According to r2SCAN+U, monoclinic Sr<sub>6</sub>CoRu<sub>2</sub>O<sub>12</sub> [C2/m, #12] has a Sr RMS displacement per axis at 298 K of 0.082 Å, a Co RMS displacement per axis at 298 K of 0.065 Å, a Ru RMS displacement per axis at 298 K of 0.056 Å and an O RMS displacement per axis at 298 K of 0.094 Å.
At the r2SCAN+U level, Mn2CrSbO6 [P21/c] shows a Mn RMS displacement per axis at 298 K of 0.081 Å, a Cr RMS displacement per axis at 298 K of 0.055 Å, a Sb RMS displacement per axis at 298 K of 0.052 Å and an O RMS displacement per axis at 298 K of 0.081 Å.
According to r2SCAN, rhombohedral NaSr<sub>3</sub>RuO<sub>6</sub> [R-3c, #167] has a Na RMS displacement per axis at 298 K of 0.094 Å, a Sr RMS displacement per axis at 298 K of 0.077 Å, a Ru RMS displacement per axis at 298 K of 0.058 Å and an O RMS displacement per axis at 298 K of 0.083 Å.
According to r2SCAN+U, Fe2SiO4 [R-3] has a Fe RMS displacement per axis at 298 K of 0.072 Å, a Si RMS displacement per axis at 298 K of 0.061 Å and an O RMS displacement per axis at 298 K of 0.076 Å.
At the r2SCAN level, rhombohedral RbYbO<sub>2</sub> [R-3m, #166] shows a Rb RMS displacement per axis at 298 K of 0.102 Å, an Yb RMS displacement per axis at 298 K of 0.066 Å and an O RMS displacement per axis at 298 K of 0.080 Å.
According to r2SCAN, monoclinic IrSiSe [P2<sub>1</sub>/c, #14] has an Ir RMS displacement per axis at 298 K of 0.052 Å, a Si RMS displacement per axis at 298 K of 0.063 Å and a Se RMS displacement per axis at 298 K of 0.060 Å.
According to r2SCAN+U, tetragonal Fe<sub>2</sub>GeO<sub>4</sub> [I4<sub>1</sub>/a, #88] has a Fe RMS displacement per axis at 298 K of 0.071 Å, a Ge RMS displacement per axis at 298 K of 0.061 Å and an O RMS displacement per axis at 298 K of 0.076 Å.
At the r2SCAN level, triclinic BaBiO(AsO<sub>4</sub>) [P-1, #2] shows a Ba RMS displacement per axis at 298 K of 0.108 Å, a Bi RMS displacement per axis at 298 K of 0.098 Å, an As RMS displacement per axis at 298 K of 0.097 Å and an O RMS displacement per axis at 298 K of 0.123 Å.
At the r2SCAN+rVV10 level, orthorhombic Sr<sub>2</sub>HfS<sub>4</sub> [Pbam, #55] shows a Sr RMS displacement per axis at 298 K of 0.098 Å, a Hf RMS displacement per axis at 298 K of 0.102 Å and a S RMS displacement per axis at 298 K of 0.089 Å.
According to r2SCAN+rVV10, rhombohedral GaTe [R3m, #160] has a Ga RMS displacement per axis at 298 K of 0.119 Å and a Te RMS displacement per axis at 298 K of 0.113 Å.
According to r2SCAN+U, CaCo3V4O12 [P1] has a Ca RMS displacement per axis at 298 K of 0.087 Å, a Co RMS displacement per axis at 298 K of 0.112 Å, a V RMS displacement per axis at 298 K of 0.061 Å and an O RMS displacement per axis at 298 K of 0.078 Å.
At the r2SCAN+rVV10 level, orthorhombic SrLaAgTe<sub>2</sub>Se [Cmcm, #63] shows an Ag RMS displacement per axis at 298 K of 0.128 Å, a Sr RMS displacement per axis at 298 K of 0.124 Å, a La RMS displacement per axis at 298 K of 0.096 Å, a Te RMS displacement per axis at 298 K of 0.104 Å and a Se RMS displacement per axis at 298 K of 0.100 Å.
At the r2SCAN level, monoclinic Ba(ClO<sub>3</sub>)<sub>2</sub>·H<sub>2</sub>O [C2/c, #15] shows a Ba RMS displacement per axis at 298 K of 0.113 Å, a H RMS displacement per axis at 298 K of 0.218 Å, a Cl RMS displacement per axis at 298 K of 0.118 Å and an O RMS displacement per axis at 298 K of 0.159 Å.
According to r2SCAN+rVV10, 2H-CrSe<sub>2</sub> has a Cr RMS displacement per axis at 298 K of 0.084 Å and a Se RMS displacement per axis at 298 K of 0.089 Å.
At the r2SCAN level, pyrite-type PtP2 [Pa-3] shows a Pt RMS displacement per axis at 298 K of 0.047 Å and a P RMS displacement per axis at 298 K of 0.055 Å.
According to r2SCAN, hexagonal ThRhGa [P-62m, #189] has a Th RMS displacement per axis at 298 K of 0.078 Å, a Rh RMS displacement per axis at 298 K of 0.090 Å and a Ga RMS displacement per axis at 298 K of 0.085 Å.
At the r2SCAN+rVV10 level, trigonal CaMn<sub>2</sub>Bi<sub>2</sub> [P-3m1, #164] shows a Ca RMS displacement per axis at 298 K of 0.122 Å, a Mn RMS displacement per axis at 298 K of 0.121 Å and a Bi RMS displacement per axis at 298 K of 0.111 Å.
According to r2SCAN+rVV10, IrAg2KCl6 [R-3] has a K RMS displacement per axis at 298 K of 0.187 Å, an Ag RMS displacement per axis at 298 K of 0.206 Å, an Ir RMS displacement per axis at 298 K of 0.133 Å and a Cl RMS displacement per axis at 298 K of 0.176 Å.
At the r2SCAN+rVV10 level, rhombohedral SrCaTeSe [R3m, #160] shows a Sr RMS displacement per axis at 298 K of 0.101 Å, a Ca RMS displacement per axis at 298 K of 0.105 Å, a Te RMS displacement per axis at 298 K of 0.097 Å and a Se RMS displacement per axis at 298 K of 0.098 Å.
At the r2SCAN level, orthorhombic Zr<sub>2</sub>S [Pnnm, #58] shows a Zr RMS displacement per axis at 298 K of 0.065 Å and a S RMS displacement per axis at 298 K of 0.071 Å.
At the r2SCAN level, La3Re2O10 [C2/m] shows a La RMS displacement per axis at 298 K of 0.080 Å, a Re RMS displacement per axis at 298 K of 0.060 Å and an O RMS displacement per axis at 298 K of 0.088 Å.
According to r2SCAN, rhombohedral Mg<sub>2</sub>NiCr<sub>3</sub>S<sub>8</sub> [R-3m, #166] has a Mg RMS displacement per axis at 298 K of 0.097 Å, a Ni RMS displacement per axis at 298 K of 0.080 Å, a Cr RMS displacement per axis at 298 K of 0.083 Å and a S RMS displacement per axis at 298 K of 0.095 Å.
According to r2SCAN, Li2B3O4F3 [P212121] has a Li RMS displacement per axis at 298 K of 0.135 Å, a B RMS displacement per axis at 298 K of 0.105 Å, an O RMS displacement per axis at 298 K of 0.120 Å and a F RMS displacement per axis at 298 K of 0.149 Å.
At the r2SCAN+rVV10 level, PtAsS4 [C2/m] shows a Pt RMS displacement per axis at 298 K of 0.076 Å, an As RMS displacement per axis at 298 K of 0.093 Å and a S RMS displacement per axis at 298 K of 0.096 Å.
At the r2SCAN level, B3 AlAs shows an Al RMS displacement per axis at 298 K of 0.089 Å and an As RMS displacement per axis at 298 K of 0.083 Å.
At the r2SCAN+rVV10 level, Sr3Ga2Sb4 [C2/c] shows a Sr RMS displacement per axis at 298 K of 0.124 Å, a Ga RMS displacement per axis at 298 K of 0.113 Å and a Sb RMS displacement per axis at 298 K of 0.109 Å.
At the r2SCAN level, HoK3Si2O7 [P6_3/mcm] shows a K RMS displacement per axis at 298 K of 0.122 Å, a Ho RMS displacement per axis at 298 K of 0.065 Å, a Si RMS displacement per axis at 298 K of 0.068 Å and an O RMS displacement per axis at 298 K of 0.106 Å.
According to r2SCAN+U, rhombohedral CaMnF<sub>6</sub> [R-3, #148] has a Ca RMS displacement per axis at 298 K of 0.127 Å, a Mn RMS displacement per axis at 298 K of 0.111 Å and a F RMS displacement per axis at 298 K of 0.156 Å.
According to r2SCAN+U, trigonal ZnCoIrO<sub>6</sub> [P-31c, #163] has a Zn RMS displacement per axis at 298 K of 0.083 Å, a Co RMS displacement per axis at 298 K of 0.061 Å, an Ir RMS displacement per axis at 298 K of 0.057 Å and an O RMS displacement per axis at 298 K of 0.075 Å.
According to r2SCAN, V3SiC [Cmcm] has a V RMS displacement per axis at 298 K of 0.059 Å, a Si RMS displacement per axis at 298 K of 0.061 Å and a C RMS displacement per axis at 298 K of 0.061 Å.
At the r2SCAN level, rhombohedral ScCrS<sub>3</sub> [R-3, #148] shows a Sc RMS displacement per axis at 298 K of 0.082 Å, a Cr RMS displacement per axis at 298 K of 0.073 Å and a S RMS displacement per axis at 298 K of 0.083 Å.
At the r2SCAN+rVV10 level, tetragonal CaGaAlSe<sub>4</sub> [P4/nbm, #125] shows a Ca RMS displacement per axis at 298 K of 0.131 Å, a Ga RMS displacement per axis at 298 K of 0.100 Å, an Al RMS displacement per axis at 298 K of 0.103 Å and a Se RMS displacement per axis at 298 K of 0.104 Å.